DFT results

crystal  system  theory  remark  Gibbs energy of reaction at 25 °C [kJ/mol]
process HF + SiCl2(OH)2 → HCl + SiFCl(OH)2 in the aqueous phase  solutes in molecular (undissociated) form, 1 M in pure water, implicit solvation only  ωB97M-V/C-PCM//B3LYP-D4  checked against only a few measurements  -48.2